{"formula": "Si: silicon with 1 C, 1 P and 1 H added, and 1 Si removed, in charge state +2, structure edbccf", "xc": "r²SCAN", "ΔE vs. initial structure [eV]": -2.44}
{"formula": "BaSrTi2O6", "sg": "Fm-3m", "xc": "r²SCAN", "calculated band gap E_g [eV]": 2.2, "measured": "Ba0.5Sr0.5TiO3 (alloy, Pm-3m): optical gap 3.96 eV (film)"}
{"formula": "Ca3AsN", "sg": "Im-3", "xc": "r²SCAN", "calculated density [g/cm3]": 3.26, "energy relative to competing phases [meV/atom]": -143, "cohesion energy [eV per atom]": 4.08}
{"formula": "rutile TiO2", "sg": "P42/mnm", "xc": "r²SCAN", "calculated density [g/cm3]": 4.25, "energy relative to competing phases [meV/atom]": 14, "cohesion energy [eV per atom]": 6.77, "measured": "density 4.17 g/cm³ (rutile), cohesive energy 6.63 eV per atom (rutile)"}